First-principles data

BaTm2S4 in Pnma was studied in r²SCAN+rVV10, where its Ba 5p orbital occupancy per atom equals 6.0, its occupied Ba 5p band centre relative to the VBM equals -11.92 eV, its Tm 5d orbital occupancy per atom equals 1.8, its S 3p orbital occupancy per atom equals 4.9 and its occupied S 3p band centre relative to the VBM equals -1.79 eV.
Within r²SCAN+rVV10, C12HNF10 in C2 is found to have a C 2p orbital occupancy per atom of 2.2, an occupied C 2p band centre relative to the VBM of -6.25 eV, a H 1s orbital occupancy per atom of 0.4, an occupied H 1s band centre relative to the VBM of -8.42 eV, a N 2p orbital occupancy per atom of 3.5 and an occupied N 2p band centre relative to the VBM of -6.02 eV.